DFT results

Formula & System & Functional & Remark & Result \\
\hline
Ru (0001), bare & reaction Ru(tmm)(CO)3 → C7H5O3Ru* + H* (by C-H scission; Ru(tmm)(CO)3 = tricarbonyl(trimethylenemethane)ruthenium) at a full inhibitor layer of acetone (bound by acetone → C3H5O* + ½ H2; 4.4 per nm²), 1.57 nm² cell & r2SCAN+rVV10 & an unconfirmed saddle; the inhibitors move aside, over an unknown barrier & reacting C···H separation at the transition state 1.49 Å; reacting H···Ru separation at the transition state 1.65 Å; reacting C···Ru separation at the transition state 2.11 Å \\
W (110), bare & reaction Y(MeCp)3 → C18H20Y* + H* (by C-H scission; Y(MeCp)3 = tris(methylcyclopentadienyl)yttrium) at a full inhibitor layer of (dimethylamino)trimethylsilane (bound by SiMe3(NMe2) → SiC5H14N* + ½ H2; 2.0 per nm²), less one molecule per cell,, 1.48 nm² cell & r2SCAN+rVV10 & - & reacting C···H separation at the transition state 1.38 Å; reacting H···W separation at the transition state 1.90 Å; reacting C···W separation at the transition state 2.29 Å \\
bare Cu(111) & reaction Hf(OiPr)4 → C12H27HfO4* + H* (by C-H scission; Hf(OiPr)4 = tetraisopropoxohafnium) at a full inhibitor layer of acetic acid (bound by AcOH → C2H3O2* + ½ H2; 6.7 per nm²), 1.48 nm² cell & r2SCAN+rVV10 & the inhibitors move aside, over an unknown barrier & reacting C···H separation at the transition state 1.94 Å; reacting H···Cu separation at the transition state 2.00 Å; reacting C···Cu separation at the transition state 3.54 Å \\